{"formula": "FrCrF5", "sg": "Pnma", "xc": "r²SCAN+U", "mean Bader basin volume (Fr) [Å³]": 39.2, "mean Bader basin volume (Cr) [Å³]": 6.5, "mean Bader basin volume (F) [Å³]": 15.3}
{"formula": "C12H12MnN10O2", "sg": "P21/c", "xc": "r²SCAN+rVV10", "nearest neighbours (O–H) [Å]": 0.99, "nearest neighbours (C–H) [Å]": 1.08, "nearest neighbours (N–N) [Å]": 1.31, "nearest neighbours (C–N) [Å]": 1.33, "nearest neighbours (Mn–O) [Å]": 2.20}
{"formula": "hexagonal C2SSbSc4", "sg": "P-6m2, hexagonal", "xc": "r²SCAN", "calculated band gap with spin-orbit coupling [eV]": 0.00}
{"formula": "orthorhombic Bi2OS2", "sg": "Ibam, orthorhombic", "xc": "r²SCAN+rVV10", "nearest neighbours (Bi–O) [Å]": 2.34, "nearest neighbours (Bi–S) [Å]": 2.66}
{"formula": "orthorhombic Co2GdIn", "sg": "Pmma, orthorhombic", "xc": "r²SCAN", "plasma frequency [eV]": 2.73, "rms Fermi velocity [×10⁵ m/s]": 3.00, "resistivity times mean free path [×10⁻¹⁶ Ω m²]": 21.3, "lowest plasma frequency [eV]": 1.57, "highest plasma frequency [eV]": 3.39, "resistivity times mean free path along best axis [×10⁻¹⁶ Ω m²]": 15.1}
{"formula": "triclinic LiC5H3O2N4·2H2O", "sg": "P1, triclinic", "xc": "r²SCAN+rVV10", "mean Bader basin volume (Li) [Å³]": 3.1, "mean Bader basin volume (C) [Å³]": 6.8, "mean Bader basin volume (O) [Å³]": 17.9, "mean Bader basin volume (N) [Å³]": 14.9, "mean Bader basin volume (H) [Å³]": 2.6}
{"formula": "hexagonal PPtSc", "sg": "P-62m, hexagonal", "xc": "r²SCAN", "absorption of a small sphere in water (400 to 700 nm) [μm²/μm³]": 12, "absorption of a small sphere in water (700 to 1350 nm) [μm²/μm³]": 3.9}
{"formula": "orthorhombic NbRu6Ta5", "sg": "Immm, orthorhombic", "xc": "r²SCAN", "elastic constant (C11) [GPa]": 381, "elastic constant (C12) [GPa]": 179, "elastic constant (C13) [GPa]": 224, "elastic constant (C22) [GPa]": 411, "elastic constant (C23) [GPa]": 211, "elastic constant (C33) [GPa]": 364}